Calculated properties

With r2SCAN+rVV10, we obtain for IrSe5W (No. 2) a cell volume per atom of 22 Å^3/atom.
Calculations on LaTa2NbN6 (P-1) with r2SCAN+rVV10 yield a cell volume per atom of 14 Å^3/atom.
Calculations on Al6MgNb6O18 (No. 148) with r2SCAN yield a cell volume per atom of 11 Å^3/atom.
With HSE06, we obtain for GeK10MgS20Sc8 (No. 3) a cell volume per atom of 23 Å^3/atom.
With r2SCAN, we obtain for MnFe5Ge2 (I4/mmm) a cell volume per atom of 12 Å^3/atom.
Calculations on Ru3Si (No. 11) with r2SCAN yield a cell volume per atom of 13 Å^3/atom.
With r2SCAN+rVV10, we obtain for AlCu4P2 (No. 8) a cell volume per atom of 15 Å^3/atom.
With r2SCAN, we obtain for BrO6P2Pm (No. 96) a cell volume per atom of 18 Å^3/atom.
With r2SCAN, we obtain for InNZn2 (No. 1) a cell volume per atom of 15 Å^3/atom.
With r2SCAN, we obtain for gallium(III) telluride (No. 14) a cell volume per atom of 35 Å^3/atom.
With r2SCAN+rVV10, we obtain for Y2MoO5(O2) (P21/c) (no spin) a cell volume per atom of 12 Å^3/atom.
With r2SCAN, we obtain for Ti6Ge (Cmcm) a cell volume per atom of 17 Å^3/atom.